Q: What does r2SCAN+D3(BJ) give for Te substituting for P in HgAsP [P3m1] (1 in 9)?
A: The a is 3.444 Å, the unit cell dimension c is 7.252 Å, the ⟨d⟩ from the doped site to its 3 NNs is 2.734 Å and the volume change per atom is -0.603 %.

Task: estimate the DFT-HSE06 result for a neutral missing Al atom in rhombohedral Al₂Ba₂CaPt₇ [R3̄m] (48-atom cell, from the pure elements) (remark: doubtful: it includes the strain energy of another functional's geometry).
Answer: formation energy 2.91 eV